Simulation summary

Formula & Space group & Method & Result & expt. \\
\hline
Ag$_{2}$InSeS$_{2}$ & Cc, no. 9 & DFT-PBEsol & density of states N(E) averaged over approximately E$_{F}$ ± 0.4 eV 0.460 states/eV per atom & - \\
Ag$_{2}$Al & I4/mmm, no. 139 & DFT-r2SCAN & mass density 8.223 g cm⁻³; ⟨d$_{NN}$⟩ 2.730 Å; lattice constant a 3.267 Å; length of lattice vector c 9.185 Å; average of the 8 shortest interatomic distances from the Ag site 2.794 Å & Ag2Al (Mg type (hP2), P63/mmc): density = 8.12 g/cm³ \\